Simulation summary

formula, space group, functional, result
InSr2BaN, P4/mmm, r2SCAN+rVV10, DOS at E_F 0.46 per eV per atom
Pt3AgGa2, P4/mmm, r2SCAN, plasma energy 6.55 eV; root-mean-square Fermi velocity 8.79 ×10⁵ m/s; resistivity–mean free path product (ρλ) 11.8 ×10⁻¹⁶ Ω m²; lowest plasma frequency ω_p 6.00 eV; maximum Drude plasma frequency 7.54 eV; product of bulk resistivity and mean free path (ρ_0λ) along the optimal axis 9.41 ×10⁻¹⁶ Ω m²
PuScCdO6, P-31c, r2SCAN, effective valence band density of states (300 K) 2.7e+20 cm⁻³; E(VB) − E(VB−1) in the spin channel of the valence-band maximum 0.00 eV; magnitude of the VBM offset between spin channels 0.06 eV
Hf3Se2, I4/mmm, r2SCAN+rVV10, plasma energy 3.60 eV; root-mean-square Fermi velocity 5.89 ×10⁵ m/s; resistivity–mean free path product (ρλ) 23.0 ×10⁻¹⁶ Ω m²; lowest plasma frequency ω_p 1.42 eV; maximum Drude plasma frequency 4.29 eV; product of bulk resistivity and mean free path (ρ_0λ) along the optimal axis 16.3 ×10⁻¹⁶ Ω m²
C16H12N2O5, P-1, r2SCAN+rVV10, energy separation between the two highest valence bands 0.39 eV
Zn5Ca2Si3, P-4m2, r2SCAN, zz component of the Ca electric-field-gradient tensor in its principal axis system 0.82 ×10²¹ V/m²; EFG asymmetry parameter η at the Ca site 0.02; Ca quadrupolar coupling constant C_Q (absolute value) 0.811 MHz; highest NQR transition frequency for Ca 0.174 MHz
K2Y2SnS6, C2/m, r2SCAN+rVV10 shifted to the HSE06 gap, refractive index n (λ → ∞) 2.22; electronic dielectric constant 4.92; n at 589 nm 2.37; Δn (long-wavelength limit) 0.172; birefringence at a wavelength of 589 nm 0.266; photon energy at which the direct absorption coefficient reaches 1 μm⁻¹ 2.72 eV
NaPuWO8Se, I-4, r2SCAN+U, net magnetization 0.4 μ_B/atom
Zn4PtRh3, R-3m, r2SCAN, shear modulus of elasticity 83.4 GPa; elastic modulus (E) 219 GPa; transverse contraction ratio 0.31; D_calc 11.8 g/cm^3; bulk modulus 198 GPa; universal elastic anisotropy (A_U) 0.64
Mn2Rb3Cl8, C2/m, r2SCAN+U+rVV10, distance between the nearest manganese and chlorine atoms 2.28 Å; distance between the nearest rubidium and chlorine atoms 3.15 Å
KLi2AsBr6, R-3, r2SCAN+rVV10, Li quadrupolar coupling constant C_Q (absolute value) 0.0092 MHz; highest NQR transition frequency for Li 0.0046 MHz; zz component of the As electric-field-gradient tensor in its principal axis system -0.20 ×10²¹ V/m²; EFG asymmetry parameter η at the As site 0.00; As quadrupolar coupling constant C_Q (absolute value) 1.52 MHz; highest NQR transition frequency for As 0.760 MHz
ZrFr2Br6, Fm-3m, r2SCAN+rVV10, electron DOS effective mass 5.7 m0; effective density of states in the conduction band at 300 K 3.4e+20 cm⁻³; E_CB2 − E_CB1 0.00 eV; hole effective mass m_h* 1.8 m0; m_dh* 7.1 m0; effective valence band density of states (300 K) 4.7e+20 cm⁻³